{"formula": "α-Al2O3", "sg": "R-3c", "case": "pair made of magnesium on the aluminum site and zinc on the aluminum site (Mg_Al–Zn_Al), charge -1, spin 1/2, about C1 symmetry, nucleus: Mg with 6 O at 1.93 to 2.09 Å, part of the defect, 1.98 Å from the atom with the most spin", "xc": "PBEsol on HSE06 geometries", "remark": "HSE06, which gave the structure, may spread the hole too far; the isotropic part lacks core polarization", "A_iso(²⁵Mg) [MHz]": 1.47, "anisotropic ²⁵Mg hyperfine coupling constant b (A∥ = a + 2b) [MHz]": -0.29}
{"formula": "MgO", "sg": "Fm-3m", "case": "N on O's site next to a vacancy of Mg, charge +1, spin 1, about Cs symmetry, nucleus: Mg with 6 O at 2.03 to 2.26 Å, 2.81 Å from the atom with the most spin, mean of 2 alike", "xc": "r2SCAN on HSE06 geometries", "remark": "the isotropic part lacks core polarization", "A_iso(²⁵Mg) [MHz]": -1.21, "anisotropic ²⁵Mg hyperfine coupling constant b (A∥ = a + 2b) [MHz]": -0.28}
{"formula": "4H-SiC", "case": "pair made of magnesium on the silicon site and vanadium on the silicon site, 4H polytype, charge -2, spin 1/2, on the quasi-cubic site of Si and the quasi-cubic site of Si, about C1 symmetry, nucleus: Mg with 4 C at 2.08 to 2.11 Å, part of the defect, 3.04 Å from the atom with the most spin", "xc": "r2SCAN on HSE06 geometries", "remark": "the isotropic part lacks core polarization", "A_iso(²⁵Mg) [MHz]": 0.94, "anisotropic ²⁵Mg hyperfine coupling constant b (A∥ = a + 2b) [MHz]": 0.30}
{"formula": "c-BN", "case": "pair made of magnesium on the boron site and magnesium on the boron site (Mg_B–Mg_B), charge -1, spin 1/2, about C2v symmetry, nucleus: Mg with 4 N at 1.82 to 1.86 Å, part of the defect, 1.86 Å from the atom with the most spin, mean of 2 alike", "xc": "PBEsol on HSE06 geometries", "remark": "the isotropic part lacks core polarization", "A_iso(²⁵Mg) [MHz]": 3.40, "anisotropic ²⁵Mg hyperfine coupling constant b (A∥ = a + 2b) [MHz]": -1.64}